At the r2SCAN level, a free-standing 0.8 nm thick (0001) film of MoP in P-6m2 (5 atomic layers, both faces Mo-terminated, 300 K, current along [11-20]) (remark: not checked against measurements; magnetic here, unlike the bulk, perhaps spuriously; functionals differ widely on its moments) shows a ballistic conductance normalised to width of 7.11 G₀/nm, a ballistic conductance per unit cross-sectional area of 0.693 ×10¹⁵ S/m², a bulk-normalized ballistic conductance per area of 1.16, a conductivity normalised by its bulk value at the same constant τ of 0.734 and a majority-spin ballistic conductance fraction G_maj/(G_maj + G_min) of 42 %.
At the r2SCAN level, P on Ge's site at the 90° Shockley partial in Ge in Fd-3m (Burgers vector 1/6⟨112⟩, line along ⟨110⟩, glide plane (111), core structure: glide set, with the double-period reconstruction, one defect per 16.1 Å of line) (remark: this method missed its lab check in Si) shows a defect–dislocation binding energy for q = +1, positive for attraction of 0.38 eV.
At the r²SCAN+rVV10 level, the etch step SF6(g) → 3 F (each on 2 Ag) + SF3 (near the surface, with no covalent bond to it), where the SF3 is held as a cation (SF6 breaking its S-F bond) on Ag (111) surface, no adsorbates (1.15 nm² cell) (remark: a structure isn't fully relaxed) shows an interatomic F-S distance in the activated complex (bond cleaved by the reaction) of 1.77 Å and an ω_imag at the TS, lower bound on its absolute value of 328 1/cm.
According to optB88-vdW//rev-vdW-DF2, CH3NCN(a) → CH3N(a) + CN(a) at the Si-terminated CoSi2(111) surface (remark: the same calculation in rev-vdW-DF2 missed its lab check) has a reaction barrier measured from the adsorbed reactant of 0.81 eV.
At the RPBE//r²SCAN+rVV10 level, the removal of one surface atom as RuBr4(g) on initially bare RuAl(110), after adsorbing 16.0 Br per nm² (1.00 nm² cell) (remark: not checked against measurements; a rebuilt layer, which a real surface needn't reach; an upper bound; r2SCAN+rVV10's magnetism here may be an artefact) shows a lowest-energy removal cost among the sites examined, any ligands taken off the surface of 0.65 eV.
According to a mean-field microkinetic model on optB88-vdW//rev-vdW-DF2 (worse than guessing on published processes), the CoSi film grown by thermal ALD from successive Co2(CO)8, SiCl4 and H2 exposures, in that order, on Co/Si-terminated CoSi(100) (doses: 10 Pa for 2 s then 100 Pa for 10 s then 100 Pa for 10 s, with 5 s purges) (remark: this model missed its lab check; growth from the precursor alone may be false; the model has no sink for the precursor's carbon, so any that stays limits growth; unlimited, CVD-like growth from an endless supply of gas, off the film's composition, with solid C favoured) has a net Co GPC at 300 °C of 4800 atoms/nm², a net Si GPC at 300 °C of 1.8 atoms/nm², a net Co GPC at 400 °C of 160000 atoms/nm² and a net Si GPC at 400 °C of 1.8 atoms/nm².
According to HISS, F-decorated O vacancy near the interface of amorphous Al2O3 on amorphous SiO2 (0.6 Å into the amorphous Al2O3 from interface 1) (remark: one site in one model; a metastable level in HSE06; includes a wider rearrangement of the stack; the same calculation in HSE06 missed its lab check) has a trap energy ET − EV for the 0/-1 transition, with respect to the a-Al2O3 valence band of 4.41 eV.
At the r²SCAN+rVV10 level, the reaction [C2H2N3]* + Ru(EtCp)2 → EtCp* + [C2H2N3]Ru(EtCp) (Ru(EtCp)2 = bis(ethylcyclopentadienyl)ruthenium) at a full inhibitor layer of 1,2,4-triazole (bound by triazole + OH* → C2H2N3* + H2O; 3.4 per nm²) on OH-terminated amorphous SiO2 (4.1 OH nm⁻²) (1.45 nm² cell) (remark: not checked against measurements; a higher saddle may lie on the way; from a constrained structure, not a true saddle; one patch of a glass that a learned potential made; the slab has a lower form) shows a transition-state energy relative to the separated reactants of 2.38 eV and an Ea from the adsorbed state of 3.17 eV.
According to ωB97M-V//ωB97X-D3(BJ), the gas-phase dissociative electron attachment e⁻ + YCl2(SMe) → YCl(SMe)⁻ + Cl (remark: not checked against measurements) has a minimum energy thermochemically required for the reaction at 0 K of 4.07 eV.
According to B2GP-PLYP-D3(BJ)//ωB97X-D3(BJ), electron-impact dissociative attachment of CH3Br gas forming CH3 and Br⁻ (remark: not checked against measurements) has a minimum energy thermochemically required for the reaction at 0 K of -0.39 eV.
At the r2SCAN level, Al adatom on fcc Cu(111), one per surface cell (89 Å² surface cell) shows a mean Cu-Al nearest-neighbour distance for bonds between added atoms and the substrate of 2.39 Å.
At the LDA level, wurtzite AlN with C on 2.08% of the anion sites and O on 2.08% of the anion sites (stress-free, Al48CN46O cell, single domain) (remark: the same calculation in r2SCAN+rVV10 missed its lab check) shows a piezoelectric strain coefficient d33 of 5.8 pm/V, a piezoelectric strain coefficient d31 of -2.5 pm/V, a piezoelectric strain coefficient d15 of -3.0 pm/V and a film piezoelectric modulus d33,f under substrate clamping, along c of 4.24 pm/V.
According to r²SCAN with HSE06 band edges, a B dopant on a N site (B_{N}) in sinoite (disilicon dinitride oxide) (remark: an unsure finite-size correction; a charge may not be stable; the host's gap may be too narrow) has a (3+/2+) CTL above the VBM of 0.57 eV and a (3+/2+) CTL below the CBM of 6.05 eV.
According to RPBE on r²SCAN geometries, slip by 1/2[1-10] on (110) in Al in Fm-3m (remark: not checked against measurements) has an unstable SFE with out-of-plane relaxation only of 446 mJ/m².
According to HSE06-D3(BJ)//r²SCAN+rVV10, the etch step *Ti + *OH + HF(g) → *Ti-F + H2O(g) (HF turning OH into H2O, with its F going to Ti; once the site has reacted with 1 HF) on clean tetragonal SrTiO3(001) with TiO2 as the outermost layer (1.21 nm² cell) (remark: not checked against measurements; no saddle was found; the barrier from the intact adsorbed state is unknown) has an overall activation energy with desorption included, taken as the largest climb from any state to a later one of 0.58 eV.
At the harmonic transition-state theory on rev-vdW-DF2 level, the cleavage of adsorbed SiH3CH3 into adsorbed SiH2CH3 and one H adatom on the Si-terminated (021) face of TiSi2 in the C49 structure (lattice constants ordered a < c < b) (remark: this method missed its lab check on barriers; DFT didn't follow the whole path) shows a decadic logarithm of the forward rate coefficient in s⁻¹ at 200 °C of 11.8, a decadic logarithm of the forward rate coefficient in s⁻¹ at 300 °C of 11.8, a decadic logarithm of the forward rate coefficient in s⁻¹ at 400 °C of 11.8, a log10 of the reverse reaction rate per site in s⁻¹ at unit coverages and 300 °C of 2.7 and a log10 of the reaction probability per gas-surface collision at 300 °C of -1.1.